At the rev-vdW-DF2 level, the band of the scissor of CH2 bonded to C and Zn (one mode per cell) at the reacting site before the step O-H* + O-ZnEt* → (O)2Zn* + C2H6 (earlier: ZnEt2 binds at O-H and loses Et as C2H6) on amorphous InGaZnO4 with a surface OH density of 6.9 nm⁻² (1.2 nm² cell) (remark: such values missed their lab check in r2SCAN+rVV10; one small patch, and a learned potential made the glass) shows a harmonic frequency of 1405 cm-1. According to PBEsol, the band of the rock of CH2 bonded to Al and C (mixed with the Al-C stretch of CH2 bonded to Al and C; the lower in wavenumber of 2 such; one mode per cell) at the reacting site after the step O-H* + AlEt3 → O-AlEt2* + C2H6 on hydroxylated monoclinic HfO2(-111), with 2.3 terminal OH and 2.3 bridging OH per nm² (1.3 nm² cell) (remark: such values missed their lab check in r2SCAN+rVV10; the product may have lower forms) has a harmonic frequency of 534 cm-1.